According to r²SCAN, CsK3Br4 (P-6m2) has an E$_{form}$ of -1.91 eV per atom.